Computed values

Compound & Symmetry & Method & Remark & Result \\
\hline
CRh$_{3}$Tm & No. 221 & HSE06 & - & undoped thermopower S at 300 K with relaxation time inversely proportional to the DOS 14 uV/K; undoped thermopower S at 600 K with relaxation time inversely proportional to the DOS 14 uV/K; undoped thermopower S at 900 K with relaxation time inversely proportional to the DOS 9 uV/K \\
Sb$_{2}$SnTe$_{4}$ & No. 166 & r2SCAN + SOC & The undoped crystal's own electrons and holes change the coefficient by 10 μV/K or more up to 10¹⁸ per cm³ at 300 K, up to 10¹⁹ at 600 K and up to 10²⁰ at 900 K, and the second set's often at heavier doping and lower temperature too. Those values hang on the gap, and on giving electrons and holes the same relaxation time. r2SCAN usually makes a gap too narrow. HSE06 gives these bands a gap of 0.12 eV & undoped thermopower S at 300 K with relaxation time inversely proportional to the DOS 14 uV/K; undoped thermopower S at 600 K with relaxation time inversely proportional to the DOS 10 uV/K; undoped thermopower S at 900 K with relaxation time inversely proportional to the DOS 10 uV/K \\
wurtzite indium monoarsenide & - & HSE06 + SOC & - & undoped thermopower S at 300 K with relaxation time inversely proportional to the DOS -583 uV/K; undoped thermopower S at 600 K with relaxation time inversely proportional to the DOS -270 uV/K; undoped thermopower S at 900 K with relaxation time inversely proportional to the DOS -173 uV/K \\
wurtz-stannite Ag$_{2}$CdS$_{4}$Sn & - & HSE06 + SOC & - & undoped thermopower S at 900 K with relaxation time inversely proportional to the DOS -786 uV/K \\
CsNdTe$_{2}$ & No. 166 & r2SCAN + SOC & - & undoped thermopower S at 600 K with relaxation time inversely proportional to the DOS 530 uV/K; undoped thermopower S at 900 K with relaxation time inversely proportional to the DOS 262 uV/K \\
stannite-type CuGaSe$_{4}$Zn$_{2}$ & - & r2SCAN + SOC & The undoped crystal's own electrons and holes change the coefficient by 10 μV/K or more up to 10¹⁸ per cm³ at 900 K, and the second set's often at heavier doping and lower temperature too. Those values hang on the gap, and on giving electrons and holes the same relaxation time. r2SCAN usually makes a gap too narrow. HSE06 gives these bands a gap of 1.73 eV & undoped thermopower S at 600 K with relaxation time inversely proportional to the DOS -825 uV/K; undoped thermopower S at 900 K with relaxation time inversely proportional to the DOS -532 uV/K \\
B$_{4}$HfIr$_{3}$ & No. 176 & r2SCAN + SOC & The undoped crystal's own electrons and holes change the coefficient by 10 μV/K or more up to 10²¹ per cm³ at 300 K, up to 10²¹ at 600 K and up to 10²¹ at 900 K, and the second set's often at heavier doping and lower temperature too. Those values, of which some even have their sign reversed, hang on the overlap, and on giving electrons and holes the same relaxation time. r2SCAN can close a real gap. HSE06 gives these bands no gap & undoped thermopower S at 300 K with relaxation time inversely proportional to the DOS 26 uV/K; undoped thermopower S at 600 K with relaxation time inversely proportional to the DOS 32 uV/K; undoped thermopower S at 900 K with relaxation time inversely proportional to the DOS 30 uV/K \\
C$_{3}$Cu$_{2}$S$_{3}$ & No. 2 & r2SCAN + SOC & The undoped crystal's own electrons and holes change the coefficient by 10 μV/K or more up to 10²¹ per cm³ at 300 K, up to 10²¹ at 600 K and up to 10²¹ at 900 K, and the second set's often at heavier doping and lower temperature too. Those values, of which some even have their sign reversed, hang on the overlap, and on giving electrons and holes the same relaxation time. r2SCAN can close a real gap. HSE06 gives these bands no gap & undoped thermopower S at 300 K with relaxation time inversely proportional to the DOS -20 uV/K; undoped thermopower S at 600 K with relaxation time inversely proportional to the DOS -39 uV/K; undoped thermopower S at 900 K with relaxation time inversely proportional to the DOS -49 uV/K \\
AgPS$_{3}$ & No. 12 & r2SCAN + SOC & - & undoped thermopower S at 900 K with relaxation time inversely proportional to the DOS -621 uV/K \\
La$_{3}$N$_{2}$Sb & No. 59 & HSE06 + SOC & - & undoped thermopower S at 300 K with relaxation time inversely proportional to the DOS -187 uV/K; undoped thermopower S at 600 K with relaxation time inversely proportional to the DOS -76 uV/K; undoped thermopower S at 900 K with relaxation time inversely proportional to the DOS -30 uV/K \\
InNb$_{2}$Rh$_{2}$Sb & No. 122 & r2SCAN + SOC & The undoped crystal's own electrons and holes change the coefficient by 10 μV/K or more up to 10¹⁸ per cm³ at 600 K and up to 10¹⁹ at 900 K, and the second set's often at heavier doping and lower temperature too. Those values hang on the gap, and on giving electrons and holes the same relaxation time. HSE06 gives these bands a gap of 0.82 eV & undoped thermopower S at 300 K with relaxation time inversely proportional to the DOS 35 uV/K; undoped thermopower S at 600 K with relaxation time inversely proportional to the DOS 24 uV/K; undoped thermopower S at 900 K with relaxation time inversely proportional to the DOS -1 uV/K \\
Pt2TeSe3 & C2/m & HSE06 + SOC & - & undoped thermopower S at 300 K with relaxation time inversely proportional to the DOS -353 uV/K; undoped thermopower S at 600 K with relaxation time inversely proportional to the DOS -178 uV/K; undoped thermopower S at 900 K with relaxation time inversely proportional to the DOS -110 uV/K \\
ErZnAsO & P4/nmm & r2SCAN + SOC & - & undoped thermopower S at 900 K with relaxation time inversely proportional to the DOS 603 uV/K \\
stannite-type copper zinc silicon selenide & - & HSE06 + SOC & - & undoped thermopower S at 900 K with relaxation time inversely proportional to the DOS -836 uV/K \\
Cu$_{2}$GaO$_{4}$Sc & No. 164 & r2SCAN + SOC & The undoped crystal's own electrons and holes change the coefficient by 10 μV/K or more up to 10¹⁸ per cm³ at 900 K, and the second set's often at heavier doping and lower temperature too. Those values hang on the gap, and on giving electrons and holes the same relaxation time. r2SCAN usually makes a gap too narrow. HSE06 gives these bands a gap of 2.50 eV & undoped thermopower S at 900 K with relaxation time inversely proportional to the DOS -723 uV/K \\
As2TeSe2 & C2/m & HSE06 + SOC & - & undoped thermopower S at 600 K with relaxation time inversely proportional to the DOS -707 uV/K; undoped thermopower S at 900 K with relaxation time inversely proportional to the DOS -508 uV/K \\
BeSiAsP & Cc & r2SCAN + SOC & - & undoped thermopower S at 600 K with relaxation time inversely proportional to the DOS 6 uV/K; undoped thermopower S at 900 K with relaxation time inversely proportional to the DOS -69 uV/K \\
Zn3In2Te6 & R3 & HSE06 + SOC & - & undoped thermopower S at 900 K with relaxation time inversely proportional to the DOS -678 uV/K \\
CGaSc$_{3}$ & No. 221 & HSE06 + SOC & - & undoped thermopower S at 300 K with relaxation time inversely proportional to the DOS 24 uV/K; undoped thermopower S at 600 K with relaxation time inversely proportional to the DOS 25 uV/K; undoped thermopower S at 900 K with relaxation time inversely proportional to the DOS 17 uV/K \\
AlGaMgSeTe$_{3}$ & No. 1 & r2SCAN + SOC & - & undoped thermopower S at 900 K with relaxation time inversely proportional to the DOS -891 uV/K \\
AuITe & No. 14 & HSE06 + SOC & - & undoped thermopower S at 600 K with relaxation time inversely proportional to the DOS 427 uV/K; undoped thermopower S at 900 K with relaxation time inversely proportional to the DOS 249 uV/K \\
BaSrTe$_{4}$ & No. 125 & HSE06 + SOC & - & undoped thermopower S at 600 K with relaxation time inversely proportional to the DOS 691 uV/K; undoped thermopower S at 900 K with relaxation time inversely proportional to the DOS 482 uV/K \\
Sr2Sn & Pnma & r2SCAN + SOC & The undoped crystal's own electrons and holes change the coefficient by 10 μV/K or more up to 10¹⁸ per cm³ at 600 K and up to 10¹⁹ at 900 K, and the second set's often at heavier doping and lower temperature too. Those values, of which some even have their sign reversed, hang on the gap, and on giving electrons and holes the same relaxation time. r2SCAN usually makes a gap too narrow. HSE06 gives these bands a gap of 0.57 eV & undoped thermopower S at 300 K with relaxation time inversely proportional to the DOS -696 uV/K; undoped thermopower S at 600 K with relaxation time inversely proportional to the DOS -390 uV/K; undoped thermopower S at 900 K with relaxation time inversely proportional to the DOS -270 uV/K \\
PtRuSb$_{2}$Zr$_{2}$ & No. 122 & r2SCAN + SOC & The undoped crystal's own electrons and holes change the coefficient by 10 μV/K or more up to 10¹⁸ per cm³ at 900 K, and the second set's often at heavier doping and lower temperature too. Those values hang on the gap, and on giving electrons and holes the same relaxation time. HSE06 gives these bands a gap of 1.59 eV & undoped thermopower S at 600 K with relaxation time inversely proportional to the DOS 218 uV/K; undoped thermopower S at 900 K with relaxation time inversely proportional to the DOS 18 uV/K \\